Calculated properties

- rhombohedral InGaS$_2$ (R3m): DFT (LDA) calculated bandgap energy 0.7 eV
- cubic Ga$_4$C (P$\bar{4}$3m), pressure: 2 GPa: DFT (r2SCAN) calculated bandgap energy 0.0 eV
- orthorhombic HfZrMo$_2$N$_4$ (Pmm2): WC calculated bandgap energy 0.0 eV
- rhombohedral MgZn$_6$Se$_7$ (R3m), +1.6% (0001) biaxial strain: DFT-PBE calculated bandgap energy 1.1 eV
- cubic Mo$_3$Si (Fm$\bar{3}$m): DFT-PBE calculated bandgap energy 0.0 eV [experiment: Mo3Si (Pm-3n): band gap 0 eV (a metal, no gap)]
- rhombohedral FePt$_3$Si$_4$ (R3): DFT-PBEsol calculated bandgap energy 0.0 eV
- monoclinic Sn$_2$SSe (P2$_1$/c): hybrid DFT (HSE06) calculated bandgap energy 1.0 eV
- orthorhombic ZrHf$_3$Si$_4$ (Pmm2): DFT (r2SCAN) calculated bandgap energy 0.0 eV